DFT results

[rev-vdW-DF2] Co(CO)3(NO) adsorbed on the CO-precovered Si-terminated CoSi2(111) surface (3.6 CO/nm²), lateral cell area: 1.12 nm²: shortest bond from adsorbate Co to surface Si = 2.65 Å, shortest bond from adsorbate Co to surface Co = 2.79 Å, shortest bond from adsorbate N to surface Si = 1.83 Å, longest C-O bond length within the adsorbate = 1.15 Å, Co-N bond length within the adsorbate = 1.96 Å